[DFT-PBEsol] HfTi4C5 in I4/mmm, (110) surface, 6.6 Å film: E_vac − EF = 4.33 eV
[r2SCAN+SOC] Sr2Pt2Al3 in C2/m, (001) surface, 6.5 Å film: E_vac − EF = 3.56 eV
[v2-sregTM] Co₂SnZr₂ in No. 65, (110) surface, 11.2 Å film: E_vac − EF = 3.70 eV
[DFT-HSE06] Ni3Ag3Sn2 in R-3m, (11-20) surface, 6.5 Å film: E_vac − EF = 4.51 eV
[r2SCAN+rVV10] Ni₅Ru in No. 59, (010) surface, 11.2 Å film: E_vac − EF = 4.62 eV
[r2SCAN+SOC] Y2PtSi in P21/m, (001) surface, 21.9 Å film: E_vac − EF = 2.32 eV
[DFT-r2SCAN] Pt2Au2Cu3 in P-1, (010) surface, 10.7 Å film: E_vac − EF = 5.14 eV
[DFT (LDA)] AsGeY₂ in No. 63, (010) surface, 11.1 Å film: E_vac − EF = 4.13 eV
[DFT-PBEsol] Ca2LaAu2, (101) film, about 8 Å thick (on the ordered crystal's own axes): E_vac − EF = 2.95 eV
[DFT-r2SCAN] Sn₃Yb, (111) surface slab, about 11 Å thick: E_vac − EF = 3.85 eV
[DFT-r2SCAN] CrN₄Ti₃ in No. 166, (112̄0) surface, 7.4 Å film (remark: doubtful): E_vac − EF = 3.58 eV
[DFT-HSE06] LaIr2GaGe in P4/nmm, (100) surface, 8.4 Å film: E_vac − EF = 3.78 eV
[DFT-PBEsol] FeSc₆Zn₅ in No. 71, (001) surface, 13.7 Å film: E_vac − EF = 3.81 eV
[SCAN+rVV10] CaInMg in No. 62, (001) surface, 8.7 Å film: E_vac − EF = 3.23 eV
[DFT-r2SCAN] MoTa₂ in No. 139, (110) surface, 11.3 Å film: E_vac − EF = 4.75 eV
[vdW-DF3-opt2] Au₆ScZr₂ in No. 12, (010) surface, 23.0 Å film: E_vac − EF = 4.72 eV
[DFT-r2SCAN] BaCaInZn in No. 216, (110) surface, 5.5 Å film: E_vac − EF = 2.49 eV
[vdW-DF3-opt1] TaZn₃ in No. 194, (0001) surface, 6.7 Å film: E_vac − EF = 4.52 eV
[DFT-HSE06] CrIrMnSi in No. 216, (110) surface, 4.1 Å film: E_vac − EF = 4.29 eV
[r2SCAN+D4] Ba₃Sr₄ in No. 139, (101) surface, 4.7 Å film: E_vac − EF = 2.46 eV
[r2SCAN+SOC] Al₃RuSc₂ in No. 194, (101̄0) surface, 9.1 Å film: E_vac − EF = 3.60 eV
[DFT-PBEsol] CaIrSn, (100) surface slab, about 11 Å thick (on the ordered crystal's own axes), with Mg for the outermost Ca: E_vac − EF = 4.24 eV
[optB88-vdW] CuPt₃Y₂ in No. 194, (101̄0) surface, 14.1 Å film: E_vac − EF = 3.67 eV
[vdW-DF3-opt2] Ag₇Cu in No. 123, (110) surface, 10.1 Å film: E_vac − EF = 4.56 eV
[DFT-HSE06] Cu₄La₃Pt₂, (001) surface slab, about 8 Å thick ({10-11} on the underlying hexagonal axes), with Au for the outermost Cu: E_vac − EF = 3.29 eV
[DFT-HSE06] Ta3W, (110) film, about 9 Å thick: E_vac − EF = 4.90 eV
[DFT-r2SCAN] S₂Ti, tantalum atom occupying a titanium lattice site (Ta_Ti) in a sheet, 11.1% Ta: E_vac − EF = 5.65 eV
[DFT-HSE06] Mo₄Ta₅ in No. 139, (100) surface, 19.3 Å film: E_vac − EF = 4.00 eV
[DFT-HSE06] Au₄Cu₅Ni in No. 123, (110) surface, 6.2 Å film: E_vac − EF = 4.79 eV
[DFT-r2SCAN] Ag₂Ca₂Ge₂La in No. 166, (112̄0) surface, 6.8 Å film: E_vac − EF = 3.30 eV
[DFT-PBEsol] InN₂Sc in No. 51, (010) surface, 8.1 Å film: E_vac − EF = 3.77 eV
[BEEF-vdW] MgRuNiGa in F-43m, (110) surface, 8.4 Å film: E_vac − EF = 4.36 eV